DFT results

Within r²SCAN, La3ScAg4 (space group #123) is found to have a closest Sc–Ag contact distance of 2.98 angstrom and a closest La–Ag contact distance of 3.27 angstrom.
EuCd2Sb2 (space group #164) was studied in r2SCAN+rVV10, where its closest Cd–Sb contact distance equals 2.87 angstrom and its closest Eu–Sb contact distance equals 3.29 angstrom.
Sr2AuIn2 (space group #38) was studied in r²SCAN, where its closest Au–In contact distance equals 2.85 angstrom and its closest Sr–Au contact distance equals 3.35 angstrom.
NaTiO2 (space group #12) was studied in r2SCAN+U, where its closest Ti–O contact distance equals 2.03 angstrom and its closest Na–O contact distance equals 2.39 angstrom.